Computed values

With r²SCAN, we obtain for $\mathrm{Pb_{In}}$ (next to 4 Ga and 8 In) in BiGaIn$_{6}$ (space group P4/mmm, #123) (1 in 24) a near-Fermi-level density of states (DOS, window half-width ≈ 0.4 eV) of 0.461 states/eV per atom. With TM, we obtain for Ge substituting for Al in LaGa2Al2 (space group I4/mmm) (25% Ge) a near-Fermi-level density of states (DOS, window half-width ≈ 0.4 eV) of 0.439 states/eV per atom. Calculations on Sr substituting for La (next to 3 S and 3 Se) in La8AsSe4S3 (space group R-3m) (1 in 16) with GGA-PBEsol yield a near-Fermi-level density of states (DOS, window half-width ≈ 0.4 eV) of 0.499 states/eV per atom. Calculations on W$_{3}$TaSSe$_{7}$ (space group Cm, #8) with rVV10 yield a near-Fermi-level density of states (DOS, window half-width ≈ 0.4 eV) of 0.302 states/eV per atom. Calculations on $\mathrm{Zn_{Cu}}$ in quadruple perovskite V$_{4}$Cu$_{3}$NaO$_{12}$ (1 in 6) with r²SCAN yield a near-Fermi-level density of states (DOS, window half-width ≈ 0.4 eV) of 0.336 states/eV per atom. With optB88-vdW, we obtain for $\mathrm{Li_{i}}^{0}$ in Hf$_{2}$S$_{2}$SeTe (space group P1, #1) (24-atom cell) a near-Fermi-level density of states (DOS, window half-width ≈ 0.4 eV) of 0.274 states/eV per atom. Calculations on $\mathrm{Zn_{Cu}}$ in CuZr$_{2}$Te$_{4}$ (space group I4$_{1}$/amd, #141) (1 in 4) with HSEsol yield a near-Fermi-level density of states (DOS, window half-width ≈ 0.4 eV) of 0.370 states/eV per atom. With r²SCAN, we obtain for $\mathrm{Mo_{i}}^{0}$ in Pd$_{12}$Mo (space group Im$\bar{3}$, #204) (26-atom cell) a near-Fermi-level density of states (DOS, window half-width ≈ 0.4 eV) of 0.939 states/eV per atom. Calculations on $\mathrm{Ag_{Rh}}$ in In$_{9}$Rh$_{2}$Ba (space group P6/mmm, #191) (1 in 4) with HSE yield a near-Fermi-level density of states (DOS, window half-width ≈ 0.4 eV) of 0.314 states/eV per atom. Calculations on Zr2MoAu (space group P4/mmm) with GGA-PBEsol yield a near-Fermi-level density of states (DOS, window half-width ≈ 0.4 eV) of 0.779 states/eV per atom. With GGA-PBEsol, we obtain for $\mathrm{As_{Si}}$ (site 3 of 5) in W$_{4}$NbSi$_{10}$ (space group I4/mmm, #139) (10% As) a near-Fermi-level density of states (DOS, window half-width ≈ 0.4 eV) of 0.233 states/eV per atom. Calculations on ScZrTi2P2 (space group I4mm) with DFT-LDA yield a near-Fermi-level density of states (DOS, window half-width ≈ 0.4 eV) of 0.747 states/eV per atom. Calculations on $\mathrm{Co_{Ir}}$ (site 2 of 2) in Zn$_{3}$Ir$_{3}$Mg$_{2}$ (space group Amm2, #38) (1 in 9) with r²SCAN (remark: doubtful: the run may have ended in a false, metastable or unconverged electronic or spin state) yield a near-Fermi-level density of states (DOS, window half-width ≈ 0.4 eV) of 0.449 states/eV per atom, a spin polarisation near the Fermi level of -6.89 %, a net spin magnetisation per cell of 1.533 μB and a maximum site-projected spin moment of 1.813 μB. With r2SCAN+rVV10+SOC, we obtain for CuPt$_{7}$ (space group Fm$\bar{3}$m, #225) a near-Fermi-level density of states (DOS, window half-width ≈ 0.4 eV) of 1.068 states/eV per atom. Calculations on Se substituting for P in PdWP2 (space group P63/mmc) (1 in 16) with HSE yield a near-Fermi-level density of states (DOS, window half-width ≈ 0.4 eV) of 0.202 states/eV per atom. With HSE, we obtain for Pd$_{9}$TiY$_{2}$ (space group P4/mmm, #123) a near-Fermi-level density of states (DOS, window half-width ≈ 0.4 eV) of 0.251 states/eV per atom.